LaInAlGe2 [P3m1]; PET-OMat-S (machine-learned potential) (remark: without LO-TO splitting); top optical phonon: 225 cm-1
Sr2ScNbO6 [R-3], on the lattice of Sr2ScBiO6; PBEsol (remark: without LO-TO splitting); top optical phonon: 751 cm-1
Cs2KZrOH5 [I4mm]; r²SCAN (remark: without LO-TO splitting); top optical phonon: 1460 cm-1
AlCaMgZn [F-43m, cubic], at 1.5 GPa; HSE06 (remark: without LO-TO splitting); top optical phonon: 265 cm-1